| Compound | Space group | Theory | Result |
|---|---|---|---|
| Al6Pd5Ca3 | #59 | DFT-r2SCAN | worst-axis ρ_0λ 45.0 ×10⁻¹⁶ Ω m² |
| Ra2La2MnW2O12 | R-3m | DFT-HSE06 | calculated energy band gap 2.56 eV |
| Ti2PdSe6 | #12 | r2SCAN+rVV10 | real dielectric function ε_1(633 nm) 9.4; dielectric loss factor ε″ at 633 nm wavelength 8.2 |
| Sc3Se4 | #65 | DFT-r2SCAN | average Bader volume per Sc atom 10.9 Å3; average Bader volume per Se atom 31.6 Å3 |
| CsYCdS3 | Cmcm | r2SCAN+rVV10 | hole effective mass along b 1.4 mₑ; m_h* (∥ a) 1.5 mₑ; effective mass of holes in the c direction 2.7 mₑ |
| ScAuSrS3 | #11 | DFT-r2SCAN | mean atomic volume 21.9 Å3/atom |
| C9H4FeN2O4 | P21/c | DFT-HSE06 | calculated energy band gap 3.16 eV |
| AuBa6P | #163 | DFT-r2SCAN | DOS at E_F with SOC 0.44 per eV per atom |